Simulation summary

Task: estimate the HSE result for Br on Sb's site in GaAlSb2 [P-4m2] (an ordered alloy).
Answer: nearest-neighbour distance dNN of Br (neighbour: Al), charge +2 2.61 angstrom, magnitude of the Br displacement from its lattice site for defect charge +2 0.23 angstrom, nearest-neighbour distance dNN of Br (neighbour: Al), charge +1 2.58 angstrom, magnitude of the Br displacement from its lattice site for defect charge +1 0.53 angstrom, nearest-neighbour distance dNN of Br (neighbour: Al), charge 0 2.50 angstrom and magnitude of the Br displacement from its lattice site for defect charge 0 1.09 angstrom